With PBEsol on HSE06 geometries, we obtain for the Sc interstitial (Sc<sub>i</sub>) in Si (charge +1, spin 1, about C3v symmetry, nucleus: Si with 4 Si at 2.35 to 2.36 Å, 5.97 Å from the atom with the most spin, mean of 3 alike) (remark: the ground state is unsure) a Voronoi spin population of the atom of 0.007 electrons.

With HSE06, we obtain for the vacancy-F pair (VSi–FC) in 4H-SiC (4H polytype, charge +1, spin 1, on the hexagonal site of Si and the quasi-cubic site of C, about Cs symmetry, nucleus: F with 2 Si at 1.88 Å, part of the defect, 3.27 Å from the atom with the most spin) a Voronoi spin population of the atom of 0.002 electrons and a p contribution to the site's PAW-sphere spin magnetisation of 0.001 electrons.

With r2SCAN on HSE06 geometries, we obtain for interstitial H in monoclinic HfO2 (space group P21/c) (charge 0, spin 1/2, about C1 symmetry, nucleus: Hf with 7 O at 2.04 to 2.25 Å, 4.29 Å from the atom with the most spin) (remark: this charge is never the stable one) a Voronoi spin population of the atom of 0.007 electrons.